First-principles data

SOGGA gives Mo2Ta2S5Te3 (P3m1, trigonal) (remark: doubtful) a density of states within about 0.4 eV of the Fermi energy of 0.438 states/eV per atom and a spin polarisation near the Fermi level of -1.52 %.